Computed values

Compound; Space group; System; Method; Result
AgAuF5; C2; -; r2SCAN+rVV10; "shear modulus of elasticity 14 GPa; Young's modulus 37 GPa"
BaSn2AsN; P1; -; r²SCAN; heat of formation -0.51 eV/atom
La2SnO5; P6_3/mmc; -; r2SCAN+rVV10; theoretical Eg 1.36 eV
Cs8O(N3)3(SeO4)F; P1; -; r2SCAN+rVV10; heat of formation -0.97 eV/atom
FeCoPd14Be16; Fm-3m; -; r²SCAN; theoretical Eg 0.00 eV
LiBa3RuNb4O15(001) slab; P-1; -; r²SCAN; specific surface energy 0.99 J/m2
WBeC; Pnma; -; r²SCAN; cell volume per atom 9.1 Å³ per atom
CsGa3Te8Cl12; P1; start: HSE06; G₀W₀@HSE06; "lowest direct QP gap from one-shot GW starting from HSE06 1.99 eV; minimum direct gap minus fundamental gap (G0W0 on HSE06) 0.01 eV"